First-principles data

- *CH2CHCHC → *CHCHCHC + *H over Ni(111): r2SCAN+rVV10//rev-vdW-DF2 (remark: not checked against measurements) energy change of the surface reaction, each species adsorbed on its own -0.06 eV
- polar orthorhombic (Pca21) HfO2 with Mg on 3.12% of the cation sites and compensating vacancies on 1.56% of the O sites, (111)-oriented film, ε = -1% (biaxial), one Hf31MgO63 special quasirandom structure, monodomain, x1 along the long cell axis, x3 along P referenced to fluorite: DFT-PBEsol (remark: not checked against measurements) elastic modulus C44 87 GPa, elastic modulus C55 88 GPa, elastic modulus C66 126 GPa
- Ir(211): cyclo[CH(O)CHCH2CH2CHCH]* → cyclo[CH(O)CHCH2CHCHCH]* + H*: harmonic transition-state theory on optB88-vdW//rev-vdW-DF2 (remark: the same calculation in rev-vdW-DF2 missed its lab check on barriers) log10 kf(200 °C) in s⁻¹ 10.4, log10 kf(300 °C) in s⁻¹ 10.8, log10 kf(400 °C) in s⁻¹ 11.1, log10(k_rev/s⁻¹) at 300 °C, per site at unit coverages 4.2
- diamond cubic Si (Fd-3m), complex formed by a Sn substitutional and an In substitutional, charge 0, spin 1/2, about C3v symmetry, nucleus: Si with 4 Si at 2.35 to 2.36 Å, 3.76 Å from the atom with the most spin, mean of 3 alike: DD-PBE0 on HSE06 geometries (remark: the isotropic part lacks core polarization) A_iso(²⁹Si) -9.06 MHz, axial spin-dipolar term b of the ²⁹Si A-tensor (A∥ = a_iso + 2b) -4.12 MHz